crystal  case  theory  shortest bond from adsorbate O to surface Mo [Å]
SiMe3(OH) adsorbed on bare Mo(110)  non-dissociative adsorption, θ = 0.89 nm⁻²  rev-vdW-DF2  2.23